Simulation summary

monoclinic HfO2 (P21/c) (clamped to the polar phase's (011) plane at -3% biaxial strain, in its own lowest orientation) was studied in r2SCAN+rVV10, where its effective coordination number of hafnium equals 6.6, its average length of bonds to Hf equals 2.123 angstrom, its effective coordination number of oxygen equals 3.4 and its average length of bonds to O equals 2.126 angstrom.